Calculated properties

Task: estimate the PBEsol on HSE06 geometries result for an O–Hf defect pair (O_i–Hf_In) in InGaZnO4 (space group P2/m, monoclinic) (Ga and Zn ordered in rows, charge 0, spin 1/2, on the In site with 6 O at a mean 2.19 Å, about Cs symmetry, nucleus: In with 6 O at 2.08 to 2.31 Å, 2.08 Å from the atom with the most spin, mean of 2 alike) (remark: this charge is never the stable one).
Answer: indium-115 quadrupole coupling constant eQV_zz/h 233 MHz and Voronoi spin population of the atom -0.003 electrons

Q: What does PBEsol on HSE06 geometries give for a C–C defect pair (C_Si–C_O) in α-quartz SiO2 (space group P3221, trigonal) (charge -1, spin 1/2, about C1 symmetry, nucleus: Si with 4 O at 1.65 to 1.75 Å and 1 C at 2.08 Å, 2.08 Å from the atom with the most spin) (remark: this charge is never the stable one)?
A: The Voronoi spin population of the atom is -0.004 electrons.